{"compound": "AuS2Cl", "space_group": "C2221", "system": "+1% axial strain along [100] at fixed cross-section", "method": "PBEsol+D3", "electron effective mass m* [m0]": 0.45}
{"compound": "SnHg3S4", "space_group": "P-43m", "method": "rSCAN", "remark": "doubtful", "electron effective mass m* [m0]": 0.31}
{"compound": "Hg3Mg5S7Se", "space_group": "P3m1", "system": "under biaxial strain of +1% in the (0001) plane", "method": "LDA", "electron effective mass m* [m0]": 0.13}
{"compound": "MgPSe3", "space_group": "R-3", "method": "rev-vdW-DF2", "electron effective mass m* [m0]": 0.59}
{"compound": "Kr (krypton)", "space_group": "Im-3m", "method": "r2SCAN+D3(BJ)", "electron effective mass m* [m0]": 0.48, "experiment": "Kr (solid, Fm-3m): electron mass = 0.5 m_e (from Wannier series of methyl iodide impurity, impurity absorption spectra)"}
{"compound": "Ba2SrZr2SnO9", "space_group": "P-3m1", "method": "HSE06", "electron effective mass m* [m0]": 0.74}
{"compound": "stannite-type CuMn2InSe4", "space_group": "I-42m", "system": "+0.5% strain applied along the [110] axis", "method": "PBEsol", "electron effective mass m* [m0]": 0.26}
{"compound": "InSiTe3", "system": "two-dimensional structure, both in-plane lattice constants changed by -1.5%", "method": "r2SCAN", "electron effective mass m* [m0]": 0.35}